Computed values

We ran DFT-r2SCAN on Fe4Sb3 (C2/m, #12) and found that its maximum ρλ over the transport axes is 30.4 ×10⁻¹⁶ Ω m² and its degree of transport spin polarisation is 79 %.
When CaRuIrP2 (I-4m2, #119) is calculated with DFT-r2SCAN, the maximum ρλ over the transport axes is 21.7 ×10⁻¹⁶ Ω m².